| Formula | Space group | Functional | Average linear thermal expansion coefficient from 300 to 1000 K calculated with PBEsol [10⁻⁶/K] | Direction-averaged linear CTE at 300 K from PBEsol [10⁻⁶/K] | Thermodynamic Gruneisen parameter γ_th from PBEsol at T = 300 K | PBEsol temperature derivative of pressure at constant volume at 300 K [MPa/K] |
|---|---|---|---|---|---|---|
| thorium dodecaboride | Fm-3m | PBEsol, quasi-harmonic to first order | 6.5 | 4.1 | 1.06 | 2.83 |